crystal & space group & case & functional & remark & result \\
\hline
ordered Mg0.5Cd0.5Se & Cm & - & GGA-PBEsol & - & calculated E_gap 1.42 eV \\
Rb2CaMgBi2 intermetallic & P-4m2 & - & HSE06 & - & calculated max. energy gap near EF 1.059 eV; calculated HOMO-LUMO gap 1.059 eV \\
ordered In0.75Ga0.25Te & Cmmm & neutral V_{In} (site 1 of 2), calculated in a cell of 32 atoms & HSE06 & - & average DOS within approximately ±0.4 eV of the Fermi level 0.329 states/eV per atom \\
LaRhPdGa2 & P4/nmm & (100) surface, 6.5 Å film & GGA-PBEsol & - & work function φ 3.87 eV \\
ordered Si0.5Ge0.1875Sn0.3125 & P1 & B_{Si} (site 5 of 8), 1/16 substitution & GGA-PBEsol & - & substitution energy E_sub 0.62 eV \\
Al6C3N2 & R-3m & - & rMS-RPBEl & - & calculated HOMO-LUMO gap 0.000 eV \\
In3GaAl3N7 (indium gallium aluminum nitride) & Cm & - & r²SCAN & - & average electron effective mass 0.18 m0 \\
Ba3In4Ge2 (barium indium germanide) & C2/m & (010) facet, slab thickness = 4.8 Å & HSE06 & - & work function φ 2.59 eV \\
La2CuGa4Al3 intermetallic & C222 & - & optB88-vdW & - & average DOS within approximately ±0.4 eV of the Fermi level 0.297 states/eV per atom \\
strontium boride (SrB6) & Pm-3m & (110) facet, slab thickness = 11.8 Å & PBEsol+D3(BJ) & doubtful: it includes the strain energy of another functional's geometry & surface formation energy 3.41 J/m^2 \\
TiPtSi (titanium platinum silicide) & Pnma & neutral C_{i}, supercell size: 24 atoms, reference: pure elements & SevenNet-l3i5 (machine-learned potential) & - & energy of formation 1.84 eV \\
CaCo4P2 & P42/mnm & neutral Co vacancy, 28-atom cell & GGA-PBEsol & - & average DOS within approximately ±0.4 eV of the Fermi level 0.965 states/eV per atom; spin polarisation of the electronic states near the Fermi level -1.54 %; net μ_spin per cell 0.473 μB; highest spin moment of any atom 0.171 μB \\
Ti5MnRh6 intermetallic & P2/m & neutral V_{Ti} (next to 8 Rh and 4 Ti), supercell size: 24 atoms, reference: pure elements & MACE-MPA-0 (machine-learned potential) & - & energy of formation 1.97 eV \\
CaLa2RuO6 (calcium lanthanum ruthenium oxide) & P21/c & neutral La_{i}, supercell size: 40 atoms, reference: pure elements & r2SCAN+D3(BJ) & doubtful: it includes the strain energy of another functional's geometry & energy of formation 2.17 eV \\
KMnVF6 (potassium manganese vanadium fluoride) & P312 & (11-20) facet, slab thickness = 8.2 Å & WC & - & highest spin moment of any atom 4.603 μB \\
YCu2O4 (yttrium copper oxide) & I41/a & - & HSE06 & - & highest spin moment of any atom 0.459 μB \\